With r2SCAN, we obtain for hexagonal B4 Ca1 Ta1 (space group P6/mmm) a states at the Fermi level per eV per atom of its element (Ca 3d) of 0.63, a states at the Fermi level per eV per atom of its element (Ta 5d) of 0.56 and a states at the Fermi level per eV per atom of its element (B 2p) of 0.12.
With r²SCAN+rVV10, we obtain for tetragonal Si1 Te1 Th1 (space group I4/mmm) a states at the Fermi level per eV per atom of its element (Th 6d) of 0.074, a states at the Fermi level per eV per atom of its element (Th 5f) of 0.12, a states at the Fermi level per eV per atom of its element (Si 3p) of 0.26, a states at the Fermi level per eV per atom of its element (Te 5s) of 0.003 and a states at the Fermi level per eV per atom of its element (Te 5p) of 0.11.